First-principles data

WC predicts that the Ni-Ru compound NiRu8 (I4/mmm, tetragonal) has a density of states within about 0.4 eV of the Fermi level of 1.063 states/eV per atom. HSE06 predicts that a neutral Ge vacancy in Y3ZnGa3Ge2 (P31m) (27-atom cell, from the pure elements) (remark: doubtful: it includes the strain energy of another functional's geometry) has a formation energy of 1.6 eV. optB88-vdW predicts that neutral Se_As in K3BiAs6Se12 (P-3, trigonal) (44-site supercell, all Δμ = 0 relative to the elemental phases) (remark: doubtful: it includes the strain energy of another functional's geometry) has a formation energy of 1.2 eV. r2SCAN predicts that the (100) face of Nb-W-Mo compound NbWMo4 (Cmm2, orthorhombic) (t_film = 4.7 Å) has a surface energy of 3.5 J/m2. BEEF-vdW predicts that neutral V_Al (site 3 of 4) in ordered In0.5Al0.5P0.125As0.875 (R3m, rhombohedral) (48-atom supercell) (remark: doubtful: the moment doesn't fit the electron count, so bands are partly filled on this k-mesh) has a theoretical gap between filled and empty levels of 0.000 eV. PBEsol predicts that Bi_Fe in Fe-Ga compound FeGa3 (P4_2/mnm, tetragonal) (1-in-8 replacement) (remark: doubtful: the moment doesn't fit the electron count, so bands are partly filled on this k-mesh) has a net spin moment of the cell of 0.630 μB and a largest spin moment on one atom of 0.197 μB. r2SCAN predicts that the (110) face of Ti-Ta-W compound TiTaW2 (F-43m, cubic) (t_film = 6.7 Å) has a mean distance to the nearest neighbour of 2.700 Å, a distance between the film's outermost nuclei of 4.603 Å and a shortest distance between two atoms of 2.658 Å. r2SCAN+SOC predicts that the (100) surface of BaCaGe (Pnma) (4.2 Å film) (remark: doubtful: it includes the strain energy of another functional's geometry) has a surface energy of 0.5 J/m2.